WC run on ordered Ge0.25Si0.75O2 [C2/m] (remark: doubtful: it includes the strain energy of another functional's geometry) finished: ΔEf = -2.45 eV per atom
PET-MAD-S 1.6 (machine-learned potential) run on zirconium molybdenum nitride (ZrMoN2) [P-6m2] finished: ΔEf = -1.04 eV per atom
r²SCAN run on Ba2SrTi3O9 [Pmm2] finished: ΔEf = -3.47 eV per atom
SevenNet-l3i5 (machine-learned potential) run on Zr4GeO10 [R-3m] finished: ΔEf = -2.81 eV per atom